First-principles data

Crystal  Symmetry  Theory  Remark  Result  experiment
hexagonal Sr3Co(CN)3  P63/m  DFT (r2SCAN)  -  volume 18 Å³ per atom  -
RbEr2CuS4  Cmcm  DFT (r2SCAN)  4f moments left out  magnetic moment 0.0 μB per atom  -
orthorhombic La2MnO2Se2  Cmc21  DFT (r2SCAN)  -  volume 21 Å³ per atom  -
α-tin(II) selenide  -  evGW0  -  computed band gap 1.3 eV  band gap = 0.9 eV (approximate)